Computed values

[AM05] tetragonal BaFe2PbO6 (P4/mmm, tetragonal): mean density of states in a window of roughly ±0.2 eV centred on E_F = 0.232 states/eV per atom, spin polarisation of the electronic states near the Fermi level = -10.57 %, largest local magnetic moment (spin contribution) = 2.973 Bohr magnetons
[DFT-LDA] Pt2S2SeTe (Cm), -3% uniaxial strain along [100]: mean density of states in a window of roughly ±0.2 eV centred on E_F = 0.232 states/eV per atom, strain energy E_s = 4.909 meV atom⁻¹
[DFT (PBEsol)] cubic Li3Zn (Fm-3m, cubic): mean density of states in a window of roughly ±0.2 eV centred on E_F = 0.454 states/eV per atom, avg. Fermi velocity v_F = 7.433 10⁵ m/s, Hill shear modulus = 9.38 GPa, modulus of elasticity (Hill average) = 25.04 GPa, elastic modulus C11 = 28.07 GPa, elastic modulus C12 = 23.77 GPa
[DFT (r2SCAN)] trigonal SnPb5Si2 (P3m1, trigonal): mean density of states in a window of roughly ±0.2 eV centred on E_F = 0.186 states/eV per atom